Computed values

## GaAl2As3 [P3m1]
GFN1-xTB (tight binding) results
bulk modulus B: 63 GPa